Computed values

Task: estimate the ωB97M-V without VV10//ωB97X-D3(BJ) result for gaseous RhBr(CO)2 (name: bromodicarbonylrhodium) (remark: not checked against measurements).
Answer: mean static electronic polarizability 13.1 Å³

Q: What does ωB97M-V//ωB97X-D3(BJ) give for gaseous Rh(OAc)2⁻ (anion of: bis(acetato)rhodium)?
A: The ground-state spin multiplicity is 1.

Q: What does harmonic transition-state theory on RPBE//rev-vdW-DF2 give for the reaction SiN* → N* + Si* on Rh(211)?
A: The log10 of the forward rate constant in s⁻¹ (200 °C) is 5.5, the log10 of the forward rate constant in s⁻¹ (300 °C) is 6.9, the log10 of the forward rate constant in s⁻¹ (400 °C) is 7.8 and the log10 of the backward rate constant in s⁻¹ (300 °C, per site at unit coverages) is 1.9.

Q: What does RPBE at r²SCAN's lattice give for the N interstitial (N_i) in low quartz (silica) (C1 geometry, q = -1)?
A: The bond length N-O (at the defect) is 1.462 Å.

Q: What does DD-RSH-CAM give for a K substitutional on Ga (K_Ga) in GaN (gallium nitride)?
A: The highest stable charge is 1 e and the lowest stable charge is -2 e.

Task: estimate the RPBE result for an Ag substitutional (Ag_Ta) in cubic Ta (tantalum) (Im-3m) (remark: the same calculation in PBEsol missed its lab check).
Answer: isotropic principal value of the elastic dipole (positive if it expands the crystal) -0.7 eV

Q: What does DFT-r2SCAN give for a Zn atom (bonded to 5 O; 3.49 Å from the defect) at interstitial H (charge -1; as H on metal; nearest metals In at 1.9 Å, In at 1.9 Å, Zn at 3.5 Å, Zn at 3.5 Å and In at 3.6 Å) in a-InGaZnO (In:Ga:Zn = 4:2:3) (remark: not checked against measurements; a learned potential made the glass; usually not the lowest form at this charge; includes a lasting rearrangement of the glass; without the cell's charged background, about 0.2 eV higher per unit of positive charge; with the core hole its sign may differ)?
A: The initial-state Zn 1s binding-energy shift (relative to its element's mean in the defect-free film) is 0.01 eV and the initial-state Zn 1s binding-energy shift (relative to the same atom without the defect) is -0.07 eV.

Task: estimate the DFT-r2SCAN result for Pt diffusing interstitially in monoclinic HfZrO4 (HZO) (Pc) (an ordered alloy, path: the lowest for long-range travel along one line, charge 0) (remark: a rival form or path lies close; not checked against measurements).
Answer: migration volume (positive if pressure raises the barrier) 0.3 Å³, slope of the migration barrier with tensile biaxial strain in the (001) plane -114 meV/% and slope of the migration barrier with tensile strain under uniaxial stress along [100] -81 meV/%

Task: estimate the rev-vdW-DF2 with HSE06 band edges result for Sn on P's site in zinc-blende InP (F-43m) (with the pure elements as reservoirs) (remark: not checked against measurements).
Answer: formation energy with Fermi level in mid gap 1.91 eV and most stable charge with Fermi level in mid gap -1 e

Q: What does HISS give for a Ga DB (As_2O back-bonded) near Al2O3/In0.5Ga0.5As(001) with cation termination (0.5 Å into the In0.5Ga0.5As from interface 2, the lower cation-terminated (001) face of In0.5Ga0.5As against Al2O3, total charge 0, reaction: Ga-H + HF → Ga-F + H2) (remark: one path at one site in one model; not checked against measurements)?
A: The energy of the initial state relative to the neutral passivated site alone and HF in the gas is -0.17 eV, the energy of the transition state relative to the neutral passivated site alone and HF in the gas is 0.01 eV, the energy of the final state relative to the neutral passivated site alone and HF in the gas is -0.86 eV and the reaction energy from separated reactants to separated products is -1.02 eV.

Task: estimate the r²SCAN-D4//ωB97X-D3(BJ) result for the dissociative attachment process e + NbF5(CO) → F + NbF4(CO)⁻ in the gas phase (remark: not checked against measurements).
Answer: thermochemical threshold energy at 0 K 2.91 eV

Q: What does transition-state theory on optB88-vdW//r²SCAN+rVV10 give for the reaction O-H* + MoCl5 → O-MoCl4* + HCl at a full inhibitor layer of acetylacetone (enol) (bound by Hacac + OH* → C5H7O2* + H2O; 3.6 per nm²) on OH-terminated amorphous Al2O3 (7.2 OH nm⁻²) (supercell area 1.11 nm², p_gas = 10 Pa) (remark: not checked against measurements; a surface atom is drawn up, over an unknown barrier; an unconfirmed saddle; one patch of a glass that a learned potential made; the adsorbed precursor is ionized, so this holds only at about one per cell; the slab has a lower form; with estimated vibrations)?
A: The Arrhenius activation energy of the reaction from the adsorbed state (400 °C) is 1.86 eV and the log10 of the rate constant of the reaction from the adsorbed state in s⁻¹ (400 °C) is -3.6.

Q: What does r²SCAN+rVV10//rev-vdW-DF2 give for N2(ads) → 2 N(ads) on Ir(111) (remark: the same calculation in rev-vdW-DF2 missed its lab check)?
A: The activation barrier from the adsorbed reactant is 2.57 eV and the energy of the transition state relative to the gas-phase reactant is 1.80 eV.

Task: estimate the LAK on r²SCAN geometries result for an O atom (bonded to 2 Ga and 2 Zn; 3.98 Å from the defect) at interstitial H (charge -1; as a hydroxyl; nearest metals Zn at 2.5 Å, In at 2.5 Å, Zn at 2.6 Å, Zn at 2.6 Å and In at 2.7 Å) in a-InGaZnO (In:Ga:Zn = 1:1:4) (remark: such values missed their lab check; a learned potential made the glass; it may ionize in a larger cell; metals trap two of the electrons, and in HSE06 such forms are almost never as stable as charge +1; includes a lasting rearrangement of the glass).
Answer: quadrupole coupling C_Q of ¹⁷O -2.63 MHz

Task: estimate the LAK on r²SCAN geometries result for an O atom (bonded to 2 Ga and 1 Zn; 3.21 Å from the defect) at an O vacancy (charge 0; the missing O was bonded to 3 Ga; nearest metals Ga at 1.5 Å, Ga at 1.7 Å, Ga at 2.7 Å, Zn at 3.1 Å and Zn at 3.2 Å) in amorphous gallium zinc oxide with an atomic Ga:Zn ratio of 1:1 (remark: such values missed their lab check; a learned potential made the glass).
Answer: quadrupole coupling C_Q of ¹⁷O 4.43 MHz

Task: estimate the DFT-r2SCAN result for ZrO2 (Pca2₁) ((001) film, ε_biax = +3%, homogeneous ferroelectric switching with a tetragonal intermediate structure) (remark: not checked against measurements; the tetragonal structure is no minimum here, so the path may pass by others).
Answer: spontaneous polarization (half the charge switched along c) 36.8 μC/cm²